Simulation summary

Within GGA-PBEsol, rock-salt LaS (-1.6% isotropic strain within the (001) plane) is found to have a calculated band gap of 0.00 eV. Experiment gives unstrained LaS (Fm-3m) a band gap of 0 eV (a metal, no gap).
Ta$_3$Ni (Pm$\bar{3}$m) (keeping the Mo$_3$Ni lattice) was studied in SCAN, where its calculated band gap equals 0.00 eV.
Ca2AsBr (R-3m) (at the lattice parameters of Ca2AsI) was studied in HSE06@PBE, where its calculated band gap equals 2.14 eV.
beta-SiC (P = 6 GPa) was studied in GW (G₀W₀@PBE), where its calculated band gap equals 2.15 eV. In experiments on SiC (3C, F-43m) at ambient pressure, the band gap is 2.2 eV (bulk).